Q: What does r²SCAN give for CuBS2 (space group I-42d)?
A: The volume per atom is 14 A^3/atom.

Q: What does r²SCAN give for ThAuSi (space group P6̄m2)?
A: The ratio of the second-largest to the largest principal plasma energy is 0.89, the solar absorptance of a flat surface is 52 %, the visible light transmittance of a film 200 nm thick is 0.00 %, the −ε1/ε2 at 555 nm is 0.00, the reflectance at 555 nm is 46 % and the reflectance difference between polarizations at 555 nm is 7 points.